Simulation summary

crystal & system & method & remark & result \\
\hline
interstitial H in amorphous In-Ga oxide (In:Ga = 1:5) & 180-atom sample no. 7 & HSE06 (relaxed in HSE06) + transition-state theory with r2SCAN prefactors & a learned potential made the glass; the activation energy is too high, to judge by measurements & log10 of the defect's diffusivity in cm²/s (at 100 °C, Fermi level at the conduction band minimum, with trapping at charge -1) -18.7; log10 of the defect's diffusivity in cm²/s (at 200 °C, Fermi level at the conduction band minimum, with trapping at charge -1) -15.0; log10 of the defect's diffusivity in cm²/s (at 300 °C, Fermi level at the conduction band minimum, with trapping at charge -1) -12.5; log10 of the defect's diffusivity in cm²/s (at 400 °C, Fermi level at the conduction band minimum, with trapping at charge -1) -10.8 \\
an O vacancy in amorphous In-Ga-Zn oxide (In:Ga:Zn = 2:1:3) & 162-atom sample no. 7 & HISS + transition-state theory with r2SCAN prefactors & a learned potential made the glass; not checked against measurements & log10 of the defect's diffusivity in cm²/s (charge +2, at 100 °C) -25.1; log10 of the defect's diffusivity in cm²/s (charge +2, at 200 °C) -19.8; log10 of the defect's diffusivity in cm²/s (charge +2, at 300 °C) -16.4; log10 of the defect's diffusivity in cm²/s (charge +2, at 400 °C) -14.0 \\
an O vacancy in amorphous In-Ga-Zn oxide (In:Ga:Zn = 3:2:1) & 174-atom sample no. 3 & HSE06 + transition-state theory with r2SCAN prefactors & a learned potential made the glass; not checked against measurements; corrected for the glass's own relaxation & log10 of the defect's diffusivity in cm²/s (charge +2, at 100 °C) -17.5; log10 of the defect's diffusivity in cm²/s (charge +2, at 200 °C) -14.2; log10 of the defect's diffusivity in cm²/s (charge +2, at 300 °C) -12.2; log10 of the defect's diffusivity in cm²/s (charge +2, at 400 °C) -10.7 \\
oxygen vacancy (V_O) in amorphous indium zinc oxide with In:Zn = 1:1 & simulation cell of 162 atoms, sample ID 2 & HSE06 (relaxed in HSE06) + transition-state theory with r2SCAN prefactors & a learned potential made the glass; not checked against measurements & log10 of the defect's diffusivity in cm²/s (at 100 °C, Fermi level at the conduction band minimum, with trapping at charge 0) -19.6; log10 of the defect's diffusivity in cm²/s (at 200 °C, Fermi level at the conduction band minimum, with trapping at charge 0) -15.9; log10 of the defect's diffusivity in cm²/s (at 300 °C, Fermi level at the conduction band minimum, with trapping at charge 0) -13.6; log10 of the defect's diffusivity in cm²/s (at 400 °C, Fermi level at the conduction band minimum, with trapping at charge 0) -11.9 \\
missing oxygen atom in amorphous In-Ga-Zn oxide with In, Ga and Zn in the atomic ratio 2:1:1 & simulation cell of 171 atoms, sample ID 7 & HSE06 + transition-state theory with r2SCAN prefactors & a learned potential made the glass; not checked against measurements; corrected for the glass's own relaxation & log10 of the defect's diffusivity in cm²/s (charge +2, at 100 °C) -18.5; log10 of the defect's diffusivity in cm²/s (charge +2, at 200 °C) -14.9; log10 of the defect's diffusivity in cm²/s (charge +2, at 300 °C) -12.5; log10 of the defect's diffusivity in cm²/s (charge +2, at 400 °C) -10.9 \\
interstitial H in amorphous In-Ga-Zn oxide (In:Ga:Zn = 1:4:1) & mean over samples & HISS + transition-state theory with r2SCAN prefactors & a learned potential made the glass; the activation energy is too high, to judge by measurements & log10 of the defect's diffusivity in cm²/s (charge +1, at 100 °C) -21.8; log10 of the defect's diffusivity in cm²/s (charge +1, at 200 °C) -17.4; log10 of the defect's diffusivity in cm²/s (charge +1, at 300 °C) -14.6; log10 of the defect's diffusivity in cm²/s (charge +1, at 400 °C) -12.7 \\
an O vacancy in amorphous In-Ga-Zn oxide (In:Ga:Zn = 4:2:3) & 168-atom sample no. 1 & HISS + transition-state theory with r2SCAN prefactors & a learned potential made the glass; not checked against measurements & log10 of the defect's diffusivity in cm²/s (at 400 °C, Fermi level at the conduction band minimum, with trapping at charge 0) -14.4 \\
an O vacancy in amorphous Ga2O3 & 180-atom sample no. 7 & HISS + transition-state theory with r2SCAN prefactors & a learned potential made the glass; not checked against measurements; corrected for the glass's own relaxation & log10 of the defect's diffusivity in cm²/s (charge +2, at 100 °C) -27.8; log10 of the defect's diffusivity in cm²/s (charge +2, at 200 °C) -22.1; log10 of the defect's diffusivity in cm²/s (charge +2, at 300 °C) -18.3; log10 of the defect's diffusivity in cm²/s (charge +2, at 400 °C) -15.6 \\